Formula & Symmetry & Case & Theory & Remark & Result \\
\hline
zinc-blende GaAs & F-43m, no. 216 & interstitial As, M_tot = 1 μ_B at q = 0, M_tot = 0 μ_B at q = -1, metastable state at q = 0 & r2SCAN meta-GGA & such energies were too low in their lab check & vertical photoionization energy (electron release from charge -1) 0.51 eV; vertical emission energy if radiative (hole capture at charge -1) 0.45 eV \\
amorphous In-Ga-Zn-O (In:Ga:Zn = 1:3:6) & - & O atom (bonded to 1 In and 2 Ga; 3.33 Å from the defect) at an O vacancy (charge +2; the missing O was bonded to 1 Ga and 2 Zn; nearest metals Zn at 2.3 Å, Zn at 2.4 Å, Ga at 2.5 Å, Zn at 2.9 Å and Ga at 3.0 Å) & r2SCAN meta-GGA & not checked against measurements; a learned potential made the glass; without the cell's charged background, about 0.2 eV higher per unit of positive charge; with the core hole its sign may differ & initial-state O 1s binding-energy shift (relative to its element's mean in the defect-free film) 0.54 eV; initial-state O 1s binding-energy shift (relative to the same atom without the defect) -0.01 eV \\
baddeleyite (ZrO₂) & - & Pb atom occupying a Zr lattice site, spin state with total moment 0 μB for defect charge 0 and 1 μB for defect charge -1 & DD-r²SCAN & one charge is never the lowest (negative U); such values missed their lab check & relaxation energy (charge 0, from the geometry of charge -1) 1.18 eV; Huang Rhys factor (charge 0, from the geometry of charge -1) 20; effective phonon energy (charge 0, along the 0/-1 configuration coordinate) 54 meV; relaxation energy (charge -1, from the geometry of charge 0) 1.19 eV; Huang Rhys factor (charge -1, from the geometry of charge 0) 22; effective phonon energy (charge -1, along the 0/-1 configuration coordinate) 50 meV \\
m-HfO₂ & - & missing O atom next to a C atom occupying an O lattice site, on O bonded to 4 Hf at 2.20 Å on average and O bonded to 3 Hf at 2.08 Å on average, magnetization 0 μB per cell at charge +2 and 1 μB per cell at charge +1, not the lowest-energy form at charge +2 & DD-r²SCAN & one charge is never the lowest (negative U) & transition level above valence band (+2/+1) 2.16 eV; transition level below conduction band (+2/+1) 4.42 eV \\
the reaction Mo(acac)3* → Mo(CH3C(O)CC(CH3)O)(acac)2* + H* on Mo(110) precovered with 1.1 acac per nm² & - & 1.75 nm² cell, acac: acetylacetonate & r²SCAN+rVV10//rev-vdW-DF2 & the same calculation in rev-vdW-DF2 missed its lab check on clean surfaces' barriers; the layer rearranges into a higher form than its reference, and a lower one may exist; the search may have missed a lower arrangement of the layer & activation barrier from the adsorbed reactant 0.36 eV; energy of the transition state relative to the gas-phase reactant -6.00 eV; energy of the transition state less that on the clean surface, both relative to the gas 0.40 eV \\
reaction Si2H6* + Cl* → SiH3SiH2* + HCl* on Si-terminated MnP-type RhSi(011) (axes b < a < c) precovered with 8.8 Cl per nm² & - & lateral cell area: 1.58 nm² & harmonic transition-state theory on rev-vdW-DF2 & this method missed its lab check on clean surfaces' barriers; an adsorbed state may be short-lived; DFT didn't follow the whole path & log10 of the backward rate constant in s⁻¹ (300 °C, per site at unit coverages) 4.5 \\
a shorted capacitor of polar (Pca21) HfO2 (001) between Ti-ended TiN(111) electrodes & - & 8 cation planes thick, rock-salt TiN strained to fit the film, abrupt single-domain model, polarization counted from cubic fluorite, with 1 O removed for each outermost cation at its top interface, polarized away from the top interface, planes counted from the interface that the polarization points away from & r²SCAN+rVV10 & not checked against measurements & density of states at the Fermi level in cation plane 1 0.53 per eV per cation; density of states at the Fermi level in cation plane 2 0.022 per eV per cation; density of states at the Fermi level in cation plane 3 0.0022 per eV per cation; density of states at the Fermi level in cation plane 4 0.00017 per eV per cation; density of states at the Fermi level in cation plane 5 0.00013 per eV per cation; density of states at the Fermi level in cation plane 6 0.0015 per eV per cation \\
gaseous CuF(hfac) & - & name: fluoro(hexafluoroacetylacetonato)copper & PBE0-D3(BJ)//ωB97X-D3(BJ) & not checked against measurements & vertical ionization energy 10.48 eV; adiabatic electron affinity 2.94 eV \\
first transition state for cleavage of the Si-N bond in the silicon nitride cluster model Si(NH₂)₃-NH₂ by aqueous OH⁻ & - & 2 further explicit waters, etchant at 1 mol/L, associative path; at this point: Si-O forms and H transfer & ωB97M-V/SMD//B3LYP-D4 & - & Si-N Wiberg bond order (bond to the leaving group) 0.74; intrinsic atomic orbital charge on the central Si 1.71 e; intrinsic atomic orbital charge on the leaving N -1.07 e; Si-O Wiberg bond order (forming bond) 0.18 \\
amorphous In-Ga-Zn-O (In:Ga:Zn = 4:1:1) & - & O atom (bonded to 4 In at 2.15 to 2.25 Å), melt-quench model no. 7, without defects & LAK on r²SCAN geometries & such values missed their lab check; a learned potential made the glass & quadrupole coupling C_Q of ¹⁷O 2.60 MHz \\
alpha-GaN & - & In atom occupying a Ga lattice site next to a Fe atom occupying a Ga lattice site, charge +1, spin 2, about Cs symmetry, nucleus: Ga with 4 N at 1.93 to 1.99 Å, 3.24 Å from the atom with the most spin, mean of 2 alike & DD-PBE0 on HSE06 geometries & - & quadrupole coupling eQVzz/h of ⁶⁹Ga 11.8 MHz; net spin on the atom (in its Voronoi cell) 0.009 electrons \\
amorphous In-Ga oxide (In:Ga = 1:2) & - & O atom (neighbours Ga at 1.87 Å (which has 4 O), Ga at 1.88 Å (4 O), Ga at 1.97 Å (4 O)), defect-free, quenched sample 8 & r²SCAN ΔSCF & not checked against measurements; a learned potential made the glass & core-level O 1s binding-energy shift (relative to its element's mean in the defect-free film) 1.00 eV \\
NH₂/NH-terminated β-Si₃N₄(0001) (6.0 and 6.0 nm⁻², respectively) & - & etch step (*N)2(*NH)SiF + HF(g) + H2O(g) → (*N)2SiF2···*NH2 + H2O(g) (HF adding across the Si-N back bond (to *NH), with H2O as the proton's relay), A = 1.50 nm² per surface cell & ωB97M-V//r²SCAN+rVV10 with a CCSD(T) cluster correction & not checked against measurements & co-adsorption energy of both molecules before reaction (negative if bound) -1.20 eV; reaction energy (from the separated reactants to the separated products) 0.28 eV; reaction energy (from the separated reactants to the adsorbed products, before desorption) -0.27 eV; desorption energy of the gaseous product 0.55 eV \\
dissociation of adsorbed CO₂ into CO* and O* on the Ru/Si-terminated (110) surface of CsCl-type RuSi at an O precoverage of 12.3 nm⁻² & - & lateral cell area: 0.97 nm² & rev-vdW-DF2 & the layer has a lower arrangement that the search missed; the surface itself rearranges; the layer rearranges into a lower form than its reference; the search may have missed a lower arrangement of the layer; may include a further rebuilding of the surface & O-C distance in the transition state (breaking bond) 2.04 Å; magnitude of the transition state's imaginary frequency (rigid slab) 223 cm-1; net Bader charge on the adsorbate in the transition state -1.24 e; zero-point correction to the forward barrier -0.06 eV \\
shorted metal-ferroelectric-metal structure of Pca2_1 Hf₀.₅Zr₀.₅O₂(001) with Ru(0001) as top and bottom electrodes & - & 8 cation planes thick, ordered alloy, hcp Ru strained to fit the film, abrupt single-domain model, polarization counted from cubic fluorite, polarized from bottom to top, with one O moved from the film's outermost layer into the electrode at the bottom interface, one per 79 Å², neutral cell, planes counted from the interface that the polarization points away from & r²SCAN+rVV10 & not checked against measurements; the electrode is strained by up to 5.9% & mean cation Bader charge in cation plane 1 2.53 e; mean cation Bader charge in cation plane 2 2.67 e; mean cation Bader charge in cation plane 3 2.67 e; mean cation Bader charge in cation plane 4 2.67 e; mean cation Bader charge in cation plane 5 2.67 e; mean cation Bader charge in cation plane 6 2.67 e \\
amorphous InGaZnO₄ with a low mass density of 5.53 g cm⁻³ & - & O atom (neighbours Ga at 1.81 Å (which has 4 O), Ga at 1.83 Å (4 O), In at 2.18 Å (6 O)), sample 5, generated by quenching, no defect introduced, smeared by 1 eV, energy axis anchored to the peak position measured for ZnO & r²SCAN with a full core hole & such values missed their lab check; a learned potential made the glass & onset of the O K-edge absorption (where the cross-section reaches 0.25 Mb) 532.38 eV; centroid of the O K-edge absorption (over 528 to 548 eV) 538.76 eV; peak energy of the O K-edge absorption (1st of 3 peaks) 534.1 eV; peak energy of the O K-edge absorption (2nd of 3 peaks) 536.8 eV; peak energy of the O K-edge absorption (3rd of 3 peaks) 545.3 eV \\
Ru(0001), with a quarter layer of O in hcp hollows (2×2) & - & band of the bend of CH bonded to two C and Ru (mixed with the C-C stretch of CH bonded to two C and Ru; the highest in wavenumber of 5 such; 3 modes per cell) at the reacting site after the step RuCp2 → C10H9Ru* + H* (RuCp2 dissociates at a C-H bond of a ring), 1.0 nm² cell & DFT (PBEsol) & not checked against measurements; the product may have lower forms & infrared intensity (per cell, field normal to the surface) 1.4 km/mol \\
bare AlN(10-10) & - & ordered monolayer of the phosphonic acid C4H11O3P (R-PO(OH)2 → RPO3H* + H*, R = butyl, H* on a surface anion), 4.32 molecules per nm², 2 per cell & optB88-vdW on rev-vdW-DF2 geometries & not checked against measurements; protons moved, so the layer isn't quite the equation's product; the molecules pull a cation off the surface, and may etch it & reaction energy per molecule (from the uncoated surface and the gas, negative if favourable) -6.20 eV \\
Ti diffusion in the fcc Ir matrix, away from grain boundaries & - & - & RPBE & the same calculation in r2SCAN missed its lab check & activation energy including any defect formation 4.15 eV \\
Aurivillius-phase Ta₂Bi₂SrO₉ & Cmc2₁, no. 36 & Cu atom occupying a Bi lattice site, using elemental reference phases for the atomic chemical potentials & rev-vdW-DF2 with HSE06 band edges & not checked against measurements & formation energy with Fermi level in mid gap 2.78 eV; most stable charge with Fermi level in mid gap -1 e \\
low-cristobalite SiO₂ (101) facet terminated by single silanols at 4.9/nm² & - & C atom (in C3H8O3V; bonded to 3 H and C; one of 2 alike) of the adsorbed product of the step O-VO(OiPr)2* + H2O → O-VO(OH)(OiPr)* + iPrOH (earlier: VO(OiPr)3 binds at O-H and loses OiPr as iPrOH), surface coverage 0.61 nm⁻² & HSE06 ΔSCF on r²SCAN+rVV10 geometries & its lab check passed, but had no case like this; the product may have lower forms & core-level C 1s binding energy (from the vacuum level of the adsorbate-free surface, calibrated to one measured line) 290.13 eV \\
4H-SiC & - & La atom occupying a C lattice site, 4H, h-site C, charge +2, 1 unpaired electron, La off-site, no free-carrier scattering, 1×10²⁰ cm⁻³, direction-averaged & PBEsol (partly with r²SCAN force constants) + T-matrix and Boltzmann transport & the same calculation in r2SCAN missed its lab check on dopants that give free carriers; the defect's scattering is probably a little low; leaves out scattering by the defect's spin or reorientation; from a small supercell, whose images affect the defect strongly; sensitive to a small gap between the defect's levels & lattice thermal conductivity at 200 K 130 W/(m K); lattice thermal conductivity at 400 K 79.5 W/(m K); lattice thermal conductivity at 600 K 61.5 W/(m K) \\
gaseous NiO(OH) & - & name: hydroxooxonickel & binary-encounter-Bethe (BEB) theory on G0W0 levels//ωB97X-D3(BJ) & not checked against measurements & electron-impact ionization rate coefficient (Maxwellian electrons, kT = 2 eV) 9.9e-17 m³/s; electron-impact ionization rate coefficient (Maxwellian electrons, kT = 3 eV) 9.7e-16 m³/s; electron-impact ionization rate coefficient (Maxwellian electrons, kT = 5 eV) 7.1e-15 m³/s; electron-impact ionization rate coefficient (Maxwellian electrons, kT = 10 eV) 4e-14 m³/s \\
reaction NiCp(NO)* → Ni(cyclo[CCHCHCHCH])(NO)* + H* on Ni-terminated δ-Ni2Si(100) (axes b < a < c) precovered with 22.9 Ni per nm² & - & lateral cell area: 1.05 nm² & optB88-vdW//rev-vdW-DF2 & the same calculation in rev-vdW-DF2 missed its lab check on clean surfaces' barriers; the program warned about an electronic state & activation barrier from the adsorbed reactant 0.93 eV; energy of the transition state relative to the gas-phase reactant -2.80 eV; energy of the transition state less that on the clean surface, both relative to the gas -1.13 eV \\
reaction (EtCp)* → cyclo[C(CH2CH2)CHCHCHCH]* + H* on Al/Ru-terminated RuAl(110) & - & - & rev-vdW-DF2 & not checked against measurements & reaction energy (each species adsorbed separately) -0.24 eV \\
O vacancy with 2 N in place of 2 O beside it near the interface of Al2O3 on Si(001) & - & interface 1 (upper Si(001) against Al₂O₃) + 0.2 Å into a-Al₂O₃ & r2SCAN meta-GGA & one site in one model; includes a wider rearrangement of the stack; not checked against measurements & passivation reaction energy (negative if exothermic) exchanging atoms with N2 molecules and O2 molecules (Fermi level at mid-gap of Si) 7.51 eV \\
a-In-Zn-O (cation ratio In:Zn = 2:1) & - & In atom (bonded to 5 O; 3.48 Å from the defect) at an O vacancy holding one H (charge -1; as H on metal; the missing O was bonded to 3 In; nearest metals In at 1.8 Å, In at 2.1 Å, In at 2.7 Å, In at 3.5 Å and In at 3.6 Å) & LAK on r²SCAN geometries & such values missed their lab check, which had only other elements; a learned potential made the glass; it may ionize in a larger cell; metals trap two of the electrons, and in HSE06 such forms are almost never as stable as charge +1 & quadrupole coupling C_Q of ¹¹⁵In 85 MHz \\
a-In-Ga-O (cation ratio In:Ga = 1:5) & - & O atom (bonded to 3 Ga; 3.74 Å from the defect) at an O vacancy holding two H (charge +2; as one H on metal and a hydroxyl; the missing O was bonded to 1 In and 2 Ga; nearest metals Ga at 1.8 Å, Ga at 1.9 Å, In at 2.5 Å, Ga at 3.2 Å and Ga at 3.6 Å) & LAK on r²SCAN geometries & such values missed their lab check; a learned potential made the glass & quadrupole coupling C_Q of ¹⁷O 5.44 MHz \\
pristine (111) facet of Ni & - & ordered monolayer of the phosphonic acid C18H39O3P (R-PO(OH)2 → RPO3H* + ½ H2, R = octadecyl), 3.85 molecules/nm², 1 per cell & r²SCAN+rVV10 on rev-vdW-DF2 geometries & not checked against measurements; uncertain by about 0.2 μB & change in the ferromagnetic slab's spin moment on coating 0.2 μB per molecule \\
amorphous In-Ga-Zn oxide (In:Ga:Zn = 3:1:2) & - & Zn atom (bonded to 4 O; 3.67 Å from the defect) at an O vacancy with one H 4.4 Å away (charge -1; as H on metal; the missing O was bonded to 3 In; the metals nearest to the vacant site are In at 1.5 Å, In at 2.2 Å, Ga at 2.5 Å, In at 2.7 Å and In at 3.5 Å) & r2SCAN meta-GGA & such values missed their lab check; a learned potential made the glass; it may ionize in a larger cell; metals trap two of the electrons, and in HSE06 such forms are almost never as stable as charge +1; includes a lasting rearrangement of the glass & quadrupole coupling C_Q of ⁶⁷Zn -12.5 MHz; field-gradient asymmetry η 0.87 \\
rutile SnO₂ & P4₂/mnm, no. 136 & Os atom occupying a Sn lattice site, charge +3, spin 1/2, about D2h symmetry, nucleus: Os with 6 O at 1.85 to 1.89 Å, part of the defect and with the most spin & DD-PBE0 on HSE06 geometries & transition-metal guests' couplings missed their lab check; much of the isotropic part may be the PAW potential's error; the PAW potential made test molecules' isotropic parts too large; the orbital term is left out, and may be large; the isotropic part lacks core polarization & isotropic ¹⁸⁹Os hyperfine coupling a -261 MHz \\
SiO2 on Si0.75Ge0.25(110) strained to Si & - & Si dangling bond (backed by three Si, a centre of the Pb family) near the interface, 0.7 Å into the Si0.75Ge0.25 from interface 2, total charge 0, reaction: Si• + H2 → Si-H + H & HSE06 hybrid DFT & one path at one site in one model; this method missed its lab check & reaction energy from separated reactants to separated products 1.18 eV \\